DFT results

Calculations on PbSi7C5Ge3 [Pm] with DFT-PBEsol yield a formation energy of 0.25 eV/atom.
Calculations on GaScSe2Te [R3m] with PBE+D3(BJ) yield a formation energy of -0.93 eV/atom.
Calculations on klockmannite CuSe [P6_3/mmc] (P63/mmc starting geometry) with PBE+D4 (remark: doubtful: it includes the strain energy of another functional's geometry) yield a formation energy of -0.06 eV/atom. Experiment gives CuSe (P63/mmc) a formation enthalpy of -39.5 kJ/mol (α, 298.15 K, direct synthesis calorimetry).
Calculations on In2AlBZrO6 [R3m] with DFT-PBEsol (remark: doubtful: it relaxed to a cell whose proportions differ from the given one's by over 8%) yield a formation energy of -2.22 eV/atom.
Calculations on Hf2SrBaO6 [P4/mmm] with DFT-PBE yield a formation energy of -3.32 eV/atom.
With DFT-r2SCAN, we obtain for Hf3Te4 [R-3m] (remark: doubtful: it includes the strain energy of another functional's geometry) a formation energy of -0.61 eV/atom.
With LAK, we obtain for Al8P3As5 [P2] (remark: doubtful: it includes the strain energy of another functional's geometry) a formation energy of -0.64 eV/atom.
With PET-MAD-S 1.6 (machine-learned potential), we obtain for InGaAl2S6 [R3] a formation energy of -0.95 eV/atom.